crystal; symmetry; system; theory; remark; result
vacancy-compensated Ca-doped ZrO2 (monoclinic, P21/c) with 9.38% Ca on cation sites and 4.69% vacancies on O sites; -; stress-free, one quasi-random Zr29Ca3O61 cell; HSE06 hybrid DFT; not checked against measurements; ⟨ε∞⟩ 4.32
amorphous InGaZnO4 (a-InGaZnO4); -; "Ga atom (bonded to 4 O; to 5 O without the defect; 2.45 Å from the defect) at an O vacancy holding one H (charge +1; as H on metal; the missing O was bonded to 2 Ga and 1 Zn; nearest metals Zn at 2.2 Å, Ga at 2.2 Å, Ga at 2.4 Å, Zn at 2.8 Å and Ga at 3.2 Å)"; r2SCAN meta-GGA; "such values missed their lab check; a learned potential made the glass"; "⁷¹Ga C_Q 9.0 MHz; EFG asymmetry parameter η 0.28"
w-ZnO with 12.5% Al and 6.25% compensating vacancies on the cation sublattice; -; stress-free, one quasi-random Zn39Al6O48 cell, single domain; HSE06 hybrid DFT; the same calculation in r2SCAN+rVV10 missed its lab check; "d33 11.0 pm/V; d31 -5.2 pm/V; d15 -9.3 pm/V; d33,f (clamped film, along c) 6.23 pm/V"
monoclinic zirconium oxide; P2_1/c; Si–N complex (Si_Zr–N_O), charge +3, at a 3-fold site of O, C1 symmetry, local vibrational mode: the only one; RPBE at r2SCAN's lattice; its lab check passed, but had no case like this; harmonic vibrational wavenumber 981 cm-1
methylated amorphous SiO2 (a model of SiOCH), with 2.8 Si-CH3 and 1.4 OH per nm²; -; "reaction O-H* + AlCl3 → O-AlCl2* + HCl at a full inhibitor layer of (dimethylamino)trimethylsilane (bound by SiMe3(NMe2) + H* → SiC3H9* + C2H7N; 0.7 per nm²), 1.45 nm² cell, gas at 10 Pa"; transition-state theory on r2SCAN+rVV10; "not checked against measurements; from a constrained structure, not a true saddle; one patch of a glass that a learned potential made; the slab may have a lower form; with estimated vibrations"; "log10(r_net / s⁻¹) per site at 150 °C, competing reactions neglected -7.4; log10(r_net / s⁻¹) per site at 250 °C, competing reactions neglected -5.7; log10(r_net / s⁻¹) per site at 350 °C, competing reactions neglected -4.8"
wurtzite-type ZnO with beryllium substituted on 8.33% of the cation sites; -; (0001) film at -2% biaxial strain, one quasi-random Zn44Be4O48 cell; r2SCAN+rVV10; -; "mean Z* of Zn normal to the c axis 2.04 e; mean Z*∥(Zn), parallel to c 2.14 e; mean Z* of Be normal to the c axis 1.94 e; mean Z*∥(Be), parallel to c 2.02 e; mean Z* of O normal to the c axis -2.03 e; mean Z*∥(O), parallel to c -2.13 e"
dissociation of adsorbed MoOF2 into adsorbed MoF2 and O on Mo(111); -; -; harmonic transition-state theory on rev-vdW-DF2; this method missed its lab check on barriers; "log10 of the forward rate constant in s⁻¹ at 200 °C 5.0; log10 of the forward rate constant in s⁻¹ at 300 °C 6.5; log10 of the forward rate constant in s⁻¹ at 400 °C 7.5; 300 °C reverse rate constant per site at unit coverages, log10(k/s⁻¹) 7.3"
cobalt disilicide; Fm-3m; unsupported nanowire of diameter 1.01 nm with its axis along [110], made, 24 atoms per repeat, as Co8Si16, 300 K, current along the wire; r2SCAN meta-GGA; "not checked against measurements; magnetic here, unlike the bulk, perhaps spuriously; another spin state competes; the k-mesh may miscount a channel"; "G_ball (ΔEF = -0.2 eV) 6.21 G₀; G_ball (ΔEF = -0.1 eV) 5.09 G₀; G_ball (ΔEF = +0.1 eV) 5.66 G₀; G_ball (ΔEF = +0.2 eV) 4.90 G₀"